First-principles data

| formula | system | method | remark | result |
|---|---|---|---|---|
| reduced-density amorphous InGaZnO₄ (ρ = 5.24 g cm⁻³) | O atom (bonded to 1 In and 2 Ga; 2.66 Å from the defect) at an O vacancy holding one H (charge -1; as H on metal; the missing O was bonded to 2 Ga and 1 Zn; nearest metals Ga at 2.0 Å, Ga at 2.2 Å, In at 2.6 Å, Zn at 2.6 Å and Ga at 3.3 Å) | r2SCAN | such values missed their lab check; a learned potential made the glass; it may ionize in a larger cell; metals trap two of the electrons, and in HSE06 such forms are almost never as stable as charge +1 | ¹⁷O C_Q 5.24 MHz; asymmetry parameter of the nuclear quadrupole interaction 0.29 |
| indium zinc oxide (amorphous, 1 In per 3 Zn) | O atom (bonded to 1 In and 4 Zn; 3.98 Å from the defect) at an O vacancy holding one H (charge +1; as H on metal; the missing O was bonded to 1 In and 3 Zn; nearest metals Zn at 1.9 Å, Zn at 2.0 Å, In at 2.3 Å, Zn at 2.4 Å and Zn at 3.1 Å) | r2SCAN | such values missed their lab check; a learned potential made the glass; the sign means little, as η is near 1 | ¹⁷O C_Q 1.61 MHz; asymmetry parameter of the nuclear quadrupole interaction 0.95 |
| gallium zinc oxide (amorphous, 1 Ga per 1 Zn) | O atom (bonded to 1 Ga and 3 Zn at 1.84 to 2.12 Å), pristine, quenched model 2 | HSE06 on r²SCAN geometries | such values missed their lab check; a learned potential made the glass | ¹⁷O C_Q -3.93 MHz |
| In-Ga-Zn oxide (amorphous, 1:3:2 metal atomic ratio) | O atom (bonded to 2 Ga and 1 Zn; 3.85 Å from the defect) at an O vacancy holding one H (charge +1; as H on metal; the missing O was bonded to 1 In, 1 Ga and 1 Zn; nearest metals Zn at 1.8 Å, In at 2.2 Å, Ga at 2.7 Å, Zn at 3.3 Å and Zn at 3.7 Å) | HSE06 on r²SCAN geometries | such values missed their lab check; a learned potential made the glass | ¹⁷O C_Q 4.10 MHz |
| In-Ga-Zn oxide (amorphous, 10:1:1 metal atomic ratio) | O atom (bonded to 4 In; 3.74 Å from the defect) at interstitial H (charge -1; as a hydroxyl; nearest metals In at 2.4 Å, In at 2.5 Å, In at 2.5 Å, In at 2.6 Å and In at 3.1 Å) | LAK on r²SCAN geometries | such values missed their lab check; a learned potential made the glass; it may ionize in a larger cell; metals trap two of the electrons, and in HSE06 such forms are almost never as stable as charge +1; includes a lasting rearrangement of the glass | ¹⁷O C_Q -2.38 MHz |
| indium gallium oxide (amorphous, 1 In per 1 Ga) | O atom (bonded to 1 In and 2 Ga; to 2 In and 2 Ga without the defect; 2.81 Å from the defect) at an O vacancy holding one H (charge +1; as H on metal; the missing O was bonded to 2 In and 1 Ga; nearest metals Ga at 1.7 Å, In at 2.1 Å, In at 2.8 Å, Ga at 3.1 Å and Ga at 3.2 Å) | HSE06 on r²SCAN geometries | such values missed their lab check; a learned potential made the glass | ¹⁷O C_Q 5.12 MHz |
| In-Ga-Zn oxide (amorphous, 3:1:2 metal atomic ratio) | O atom (bonded to 1 In, 1 Ga and 1 Zn; 3.80 Å from the defect) at interstitial H (charge -1; as a hydroxyl; nearest metals In at 2.6 Å, In at 2.6 Å, Ga at 2.7 Å, Zn at 2.8 Å and In at 3.1 Å) | r2SCAN | such values missed their lab check; a learned potential made the glass; it may ionize in a larger cell; metals trap two of the electrons, and in HSE06 such forms are almost never as stable as charge +1 | ¹⁷O C_Q 4.20 MHz; asymmetry parameter of the nuclear quadrupole interaction 0.59 |
| In-Ga-Zn oxide (amorphous, 2:2:1 metal atomic ratio) | O atom (bonded to 2 In, 1 Ga and 1 Zn at 1.86 to 2.23 Å), pristine, quenched model 1 | r²SCAN with semicore states | such values missed their lab check; a learned potential made the glass | ¹⁷O C_Q 0.98 MHz |
| In-Ga-Zn oxide (amorphous, 5:1:3 metal atomic ratio) | O atom (bonded to 2 In, 1 Ga and 1 Zn; 3.43 Å from the defect) at interstitial H (charge +1; as a hydroxyl; nearest metals Zn at 2.3 Å, In at 2.6 Å, In at 2.7 Å, In at 2.7 Å and Zn at 3.0 Å) | r2SCAN | such values missed their lab check; a learned potential made the glass | ¹⁷O C_Q -1.79 MHz; asymmetry parameter of the nuclear quadrupole interaction 0.42 |